Calculated properties

PBEsol at r2SCAN's lattice predicts that a nearest-neighbor H_i–V_Si pair in quartz (SiO2) (P3221) (charge +1, C1 symmetry, local vibrational mode: the 2nd highest of 3 found about its light atoms, mainly a stretch of O-O) (remark: its lab check passed, but had no case like this; further local modes may be missing; may depend on the cell's size and k-points) has a harmonic wavenumber of 1604 cm-1.

PBEsol gives the band of the symmetric C-H stretch of CH2 bonded to C and N (the higher in wavenumber of 2 such; one mode per cell) at the reacting site after the step O-H* + Hf(NEtMe)4 → O-Hf(NEtMe)3* + HNEtMe on Si(100)-(2×1) with coadsorbed OH and H (one pair per dimer, all OH along one edge of the dimer row) (1.2 nm² supercell) (remark: the product may have lower forms) a harmonic wavenumber of 2883 cm-1.